DFT results

## α-AlF3 (space group R-3c, #167), Ga_Al
r2SCAN meta-GGA results
shortest Ga–F separation, defect charge -2: 2.05 angstrom
displacement of Ga from the lattice site in charge state -2: 0.72 angstrom

## fluorite CaF2, Ga_Ca
r2SCAN meta-GGA results
remark: this charge state isn't settled
shortest Ga–F separation, defect charge +1: 1.87 angstrom
displacement of Ga from the lattice site in charge state +1: 0.02 angstrom
shortest Ga–F separation, defect charge -4: 2.46 angstrom
displacement of Ga from the lattice site in charge state -4: 1.02 angstrom